Calculated properties

| crystal | symmetry | theory | calculated band gap [eV] |
|---|---|---|---|
| BeHg3SeTe3 | R3m | PBE0 | 0.72 |